Computed values

Compound	System	Theory	Remark	Result
InGaZnO4 (R3m) containing 3.1×10²¹ cm⁻³ of Hf_Ga defects (25% of Ga sites)	Ga and Zn ordered into separate layers, periodic impurities in the neutral charge state, lattice vectors from r2SCAN before doping, SOC off	r²SCAN	the same calculation in HSE06 missed its lab check	calculated bandgap shift upon doping, measured between the host-like band edges 0.178 eV
SiCH3 adsorbed on Si-terminated ZrSi2(021) (axes c < a < b)	-	rev-vdW-DF2	-	minimum Si(ads)-Si(surf) bond distance 2.42 Å; closest Si(ads)–Zr(surf) contact 2.96 Å; carbon–hydrogen bond length in the adsorbate 1.10 Å; carbon–silicon bond length in the adsorbate 1.89 Å
tetragonal (P42/nmc) ZrO2 with N on 3.12% of the anion sites and compensating vacancies on 1.56% of the O sites	clamped to the polar phase's (111) plane at +2% biaxial strain, in its own lowest orientation, Zr32O61N2 cell	PBEsol	not checked against measurements; the tetragonal cell is distorted, and is tetragonal only on average	calculated E_gap (counting any defect levels) 3.57 eV
gaseous Si(NEtMe)(OMe)3	name: (ethylmethylamino)trimethoxysilane	binary-encounter-Bethe (BEB) theory on Hartree-Fock orbitals with an ωB97M-V threshold	not checked against measurements	peak value of the total electron ionisation cross-section Q_ion 25.0 Å²; electron energy at the ionization cross section maximum 82 eV
aqueous cleavage of the Si-O bond of Si(OH)-O at a corner of the prism Si6O9, on the edge between its two triangles, whose other corners bear H (a cluster model of SiO2) by water	pure water, 3 explicit water molecules added, via the associative pathway	ωB97M-V/SMD//B3LYP-D4	this method missed its lab check	electronic energy of the exit-channel complex relative to the separated-reactant asymptote -37.8 kJ/mol
amorphous In-Ga-Zn oxide (In:Ga:Zn = 1:1:2)	O atom (bonded to 1 In and 3 Zn; 2.52 Å from the defect) at an O vacancy (charge 0; the missing O was bonded to 2 In and 2 Zn; nearest metals Zn at 1.7 Å, In at 1.8 Å, In at 2.5 Å, Zn at 2.6 Å and Zn at 3.5 Å)	HSE06 on r²SCAN geometries	such values missed their lab check; a learned potential made the glass	¹⁷O QCC (C_Q) 2.35 MHz
Hf(NEtMe)4 adsorbed on Si(100)-(2×1), with one OH and one H on each dimer, and every OH on the same side of the row	associative (non-dissociative) adsorption at 0.42 nm⁻²	HSE06-D3//r²SCAN+rVV10	not checked against measurements; at best metastable, as a reacted form is lower in r2SCAN+rVV10	adsorption energy, defined as E(adsorbate/surface) − E(surface) − E(free adsorbate) -1.10 eV
the aqueous cleavage of the Si-C bond of Si(OH)3-C(SiH3)3 (a cluster model of SiC or SiCO) by water	3 further explicit waters, in pure water, direct path with no adduct	ωB97M-V/SMD//B3LYP-D4	this method missed its lab check; the change with temperature is unreliable	effective activation Gibbs energy at 80 °C (maximum rise above the lowest preceding minimum, reactants included) 136.2 kJ/mol; per-bond log10 TST rate (rate in s⁻¹) in water alone at T = 80 °C -7.3; effective activation Gibbs energy at 160 °C (maximum rise above the lowest preceding minimum, reactants included) 150.7 kJ/mol; per-bond log10 TST rate (rate in s⁻¹) in water alone at T = 160 °C -5.2